| Formula | Case | Theory | Remark | min. Al-Al bond distance [Å] | Longest Al–Al bond length [Å] | Al–C bond length to the adsorbate [Å] |
|---|---|---|---|---|---|---|
| clean Al(111) | surface Al atom (bonded to 9 Al, and to C of the adsorbate; 0.1 Å above the adsorbate-free surface's top heavy atom; one of 3 alike) beside reacted CF2 (split into CF (on Al) and F (on Al)), adsorption density 0.91 nm⁻² | r2SCAN+rVV10 | other products may be lower | 2.73 | 2.97 | 2.01 |